## Y$_{2}$ZnSnO$_{6}$ in C2/m, pressurized to 2.5 GPa
HSE06 results
calculated direct band gap: 4.511 eV
median optical transition energy E$_{med}$: 10.32 eV

## In$_{2}$Al$_{2}$BP$_{5}$ in Cm, +2.4% biaxial strain in (010), no Poisson relaxation
GW (G₀W₀@r2SCAN) results
calculated direct band gap: 1.623 eV

## ordered Sn$_{0.2}$Si$_{0.8}$ in I$\bar{4}$m2, +1% (001) biaxial strain
HSE06 results
calculated direct band gap: 0.806 eV

## KAgTlAlS$_{4}$ in I$\bar{4}$
HSEsol results
calculated direct band gap: 2.475 eV

## Bi2S3 in Pccn, +2.4% biaxial strain in the (001) plane, other dimensions held
HSE06 results
calculated direct band gap: 2.560 eV
expt.: Bi2S3 (Pnma): smallest direct gap = 1.7 eV (electrodeposited film)

## SnHfS$_{2}$Se$_{2}$ in C2/m
HSE06+D3(BJ) results
calculated direct band gap: 1.288 eV

## Ti$_{3}$Pt$_{4}$Bi$_{4}$ in I$\bar{4}$2m, -1% (100) biaxial strain
GW (G₀W₀@HSE06) results
calculated direct band gap: 1.389 eV

## Al7P6Sb in Cm
HSE06 results
calculated direct band gap: 1.210 eV

## C19H14F6N2 in P-1
DD-RSH-CAM results
calculated direct band gap: 4.704 eV

## Cs$_{2}$AuBi in Cmcm, -3% (100) biaxial strain
M11 results
calculated direct band gap: 5.238 eV

## CaHOBr in P6$_{3}$mc
HSE06 results
calculated direct band gap: 5.802 eV
harmonic mean of the directional hole effective masses: 1.028 mₑ

## SnC2N2Te2 in P-1
rev-vdW-DF2 results
calculated direct band gap: 1.828 eV

## ordered Ba$_{2}$CaSn$_{0.5}$Ge$_{0.5}$Te$_{4}$ in C2/m
B1WC results
calculated direct band gap: 2.332 eV

## Na$_{2}$H$_{11}$PO$_{8}$ in Pmn2$_{1}$, +3% uniaxial deformation along [100], cell otherwise fixed
r2SCAN+D3(BJ) results
calculated direct band gap: 5.898 eV

## Ga$_{2}$B$_{2}$P$_{3}$Sb in R3m, +1.5% (0001) biaxial strain
HSE06 results
calculated direct band gap: 1.162 eV
harmonic mean of the directional hole effective masses: 0.239 mₑ
elastic strain energy: 5.816 meV/atom
mean in-plane stress σ$_{∥}$ (positive = tensile): 3.434 GPa

## ordered Si$_{0.5}$Ge$_{0.375}$Sn$_{0.125}$ in Amm2, pressurized to 1 GPa
r2SCAN results
remark: doubtful: the gap is so narrow that the bands may be crossed or inverted
calculated direct band gap: 0.366 eV

## MgHg$_{5}$Se$_{6}$ in R32
TASK results
calculated direct band gap: 0.432 eV

## SOBr$_{2}$ in P2$_{1}$/c, pressurized to 1 GPa
DD-PBE0 results
calculated direct band gap: 3.958 eV

## In$_{2}$Ga$_{3}$Al$_{2}$P$_{7}$ in R3m, +1.5% uniaxial deformation along [1$\bar{1}$00], cell otherwise fixed
HSE06 results
calculated direct band gap: 1.852 eV

## Ga$_{3}$B$_{3}$P$_{2}$Sb$_{4}$ in Cm
r2SCAN results
calculated direct band gap: 0.587 eV

## ordered AlTe$_{0.25}$Se$_{0.25}$S$_{0.5}$ in P1
HSE06+D3 results
calculated direct band gap: 2.095 eV

## Ba$_{5}$Bi$_{4}$ in Cmce, pressurized to 0.5 GPa
HSE06 results
calculated direct band gap: 0.855 eV

## Mg$_{3}$Al$_{3}$Si$_{2}$TaO$_{14}$ in P321
HSE06 results
calculated direct band gap: 6.270 eV

## monoclinic Ba₂GaSnP in #11
PBEsol0 results
calculated direct band gap: 1.243 eV